First-principles data

According to LC-ωPBE-D3(BJ)/SMD//B3LYP-D4, the aqueous cleavage of the Si-Si bond of SiH-Si at a corner of a ten-atom cage cut from silicon and capped with H, as on a (111) face (a cluster model of silicon) by water (helped by H3PO4) (3 extra explicit H2O, [etchant] = 1 M, associative pathway) (remark: this method missed its lab check; the change with temperature is unreliable) has a log₁₀(k_TST/s⁻¹) per bond (80 °C, [etchant] = 1 M) of -14.2 and a log₁₀(k_TST/s⁻¹) per bond (160 °C, [etchant] = 1 M) of -10.9.
According to ωB97M-V/C-PCM//B3LYP-D4, the splitting of the germanium model compound Ge(GeH₃)(OH)₂-GeH₃ at the Ge-Ge bond by the HF₂⁻ anion in water (1 M etchant, +2 explicit H2O, direct reaction, no adduct formed) (remark: this method missed its lab check; the change with temperature is unreliable; ωB97M-V's barriers for Ge and SiGe are far above those from measured etch rates) has a log₁₀(k_TST/s⁻¹) per bond (80 °C, [etchant] = 1 M) of -5.7.
At the PBE0-D3(BJ)/SMD//B3LYP-D4 level, Sn-O scission by HCl(aq) in Sn(OH)₃-OSn(OH)₂CH₃ (Sn-oxo resist cluster model) (3 more waters included explicitly, 1 mol dm⁻³ etchant with its components already associated, metal first takes up the new ligand) (remark: this method missed its lab check; the change with temperature is unreliable; the metal has fewer neighbors than in many solids, so may react far more easily than its film; the metal may hold too few waters; ωB97M-V's barriers on metals are below measured ones; forms with a further bridge, which can be much lower, were left out) shows a log₁₀(k_TST/s⁻¹) per bond (80 °C, [preassociated etchant] = 1 M) of 7.7.
At the LC-ωPBE-D3(BJ)/SMD//B3LYP-D4 level, Si–N bond cleavage by H₃PO₄ together with H₃O⁺ in the silicon nitride cluster model Si(NH₂)(OH)₂-N(SiH₃)₂ in aqueous solution (3 extra explicit H2O, [preassociated etchant] = 1 M, associative mechanism) (remark: this method missed its lab check; the change with temperature is unreliable; probably overstates the barrier, as another protonated group would leave first; ωB97M-V's Si-N barriers are far below those from measured etch rates) shows a log₁₀(k_TST/s⁻¹) per bond (80 °C, [preassociated etchant] = 1 M) of 6.2 and a log₁₀(k_TST/s⁻¹) per bond (160 °C, [preassociated etchant] = 1 M) of 7.1.
According to ωB97M-V/SMD//B3LYP-D4, Ge–O bond cleavage in GeH(GeH₃)₂–OH (germanium cluster model) by H₃PO₄ in aqueous solution (3 extra explicit H2O, [etchant] = 1 M, associative pathway) (remark: this method missed its lab check; rough, as its top isn't a saddle) has a log₁₀(k_TST/s⁻¹) per bond (25 °C, [etchant] = 1 M) of 4.0 and an Eyring log(k2/M⁻¹ s⁻¹) per bond at 25 °C and infinite dilution of 4.0.
According to LC-ωPBE-D3(BJ)/SMD//B3LYP-D4, the aqueous cleavage of the Zr-O bond of ZrF3-OSi(OH)3 (a cluster model of a silicate of Zr) by F⁻ (3 further explicit waters, etchant at 1 mol/L, a path on which the metal first binds the new group) (remark: this method missed its lab check; the change with temperature is unreliable; rough, as its top isn't a saddle; the metal has fewer neighbors than in many solids, so may react far more easily than its film; the metal may hold too few waters; ωB97M-V's barriers on metals are below measured ones; forms with a further bridge, which can be much lower, were left out) has a log₁₀(k_TST/s⁻¹) per bond (80 °C, [etchant] = 1 M) of 5.4.
According to r²SCAN-D4/SMD//B3LYP-D4, the aqueous cleavage of the Hf-O bond of Hf(OH)3-OZr(OH)3 (a cluster model of doped or mixed HfO2) by acid hydrolysis with H3O⁺ (3 further explicit waters, etchant at 1 mol/L, hydrolysis) (remark: this method missed its lab check; the change with temperature is unreliable; a lower path may exist; the metal has fewer neighbors than in many solids, so may react far more easily than its film; the metal may hold too few waters; ωB97M-V's barriers on metals are below measured ones; forms with a further bridge, which can be much lower, were left out) has a log₁₀(k_TST/s⁻¹) per bond (80 °C, [etchant] = 1 M) of 4.0 and a log₁₀(k_TST/s⁻¹) per bond (160 °C, [etchant] = 1 M) of 5.3.
At the PBE0-D3(BJ)/SMD//B3LYP-D4 level, the aqueous cleavage of the B-O bond of B(OH)2-OSi(OH)3 (a cluster model of borosilicate glass) by HF2⁻ (6 further explicit waters, etchant at 1 mol/L, associative path) (remark: this method missed its lab check; the change with temperature is unreliable) shows a log₁₀(k_TST/s⁻¹) per bond (80 °C, [etchant] = 1 M) of 6.4.